Calculated properties

Crystal & Space group & Case & Functional & Distance from the P atom to its nearest neighbour, Se (charge +3) [Å] \\
\hline
cristobalite-like GeSe2 & I-42d & interstitial P & r2SCAN+rVV10 & 2.47 \\